r²SCAN+rVV10 gives the etch step (*O)2SiF2 + COF2(g) → (*O)SiF3 + *OCOF (COF2 breaking the Si-O back bond; once the site has reacted with 1 HF) on α-cristobalite SiO2(101) with 4.9 F per nm² (1.63 nm² cell) (remark: not checked against measurements) an adsorption energy before reaction (negative if bound) of -0.30 eV, a reaction energy (from the separated reactants to the product) of -0.30 eV and a reaction energy (from the separated reactants to the product, at the best site found) of -0.51 eV.

RPBE//r²SCAN+rVV10 predicts that the reaction Si-H* + InMe3 → Si-InMe2* + CH4 (ligand exchange on a hydrogen-ended surface) on Si(111), with one H on each top Si atom (1.15 nm² cell) (remark: not checked against measurements) has an adsorption energy before reaction (negative if bound) of 0.18 eV, a reaction energy (from the separated reactants to the separated products) of -0.85 eV, a reaction energy (from the separated reactants to the adsorbed products, before desorption) of -0.69 eV and a desorption energy of the gaseous product of -0.16 eV.

HSE06-D3(BJ)//r²SCAN+rVV10 with a ωB97M-V cluster correction gives the etch step (*Ge)(*GeH)(*Si)Si(OH) + H2O(g) → (*GeH)(*Si)Si(OH)2 + *GeH (H2O breaking the Si-Ge back bond) on Si0.5Ge0.5(100)-(2×1), with one H on each dimer atom (at the Si that starts bonded to O at 1.66, Si at 2.36, Ge at 2.40 and Ge at 2.47 Å, whose 2.40 Å bond breaks, 1.22 nm² cell) (remark: not checked against measurements; one random arrangement of the alloy) an adsorption energy before reaction (negative if bound) of -0.47 eV and a reaction energy (from the separated reactants to the product) of -0.21 eV.

HSE06-D3(BJ)//r²SCAN+rVV10 with a CCSD(T) cluster correction gives the etch step (*N)2(*NH)Si(SH) + H2O(g) → (*N)2(*NH)Si(OH) + H2S(g) (H2O replacing SH) on β-Si3N4(0001) with 6.0 NH2 and 6.0 NH per nm² (1.50 nm² cell) (remark: not checked against measurements) an adsorption energy before reaction (negative if bound) of -0.37 eV, a reaction energy (from the separated reactants to the separated products) of -0.63 eV, a reaction energy (from the separated reactants to the adsorbed products, before desorption) of -1.00 eV and a desorption energy of the gaseous product of 0.37 eV.

RPBE//r²SCAN+rVV10 gives the reaction SiHCl(g) + H* → SiH2Cl* (insertion in a surface bond) at a surface Si atom at a step's edge on bilayer-stepped 4H-SiC(000$\bar{1}$):H surface (cell cross-section 2.62 nm² parallel to the surface) (remark: not checked against measurements) an adsorption energy before reaction (negative if bound) of -0.29 eV and a reaction energy (from the separated reactants to the product) of -1.38 eV.